[DFT (r2SCAN)] amorphous InGaZnO4 (cooled at 270 K/ps), Ga atom (bonded to 4 O; 3.08 Å from the defect) at interstitial H (charge -1; as H on metal; nearest metals Ga at 1.7 Å, Zn at 1.8 Å, Zn at 2.6 Å, In at 3.0 Å and Ga at 3.1 Å) (remark: such values missed their lab check; a learned potential made the glass; usually not the lowest form at this charge): ⁷¹Ga C_Q = 14.7 MHz, quadrupolar asymmetry = 0.77
[transition-state theory on r2SCAN+rVV10] amorphous SiO2 surface with an OH density of 4.1 nm⁻², reaction O-H* + MoOCl4 → O-MoOCl3* + HCl, 1.45 nm² cell, gas at 10 Pa (remark: this method missed its lab check on sticking probabilities; one patch of a glass that a learned potential made; the slab has a lower form): common logarithm of the net per-site reaction rate in s⁻¹ at 150 °C, competition from other reactions ignored = 3.2, common logarithm of the net per-site reaction rate in s⁻¹ at 250 °C, competition from other reactions ignored = 3.0, common logarithm of the net per-site reaction rate in s⁻¹ at 350 °C, competition from other reactions ignored = 2.6, common logarithm of the net per-site reaction rate in s⁻¹ at 450 °C, competition from other reactions ignored = 2.1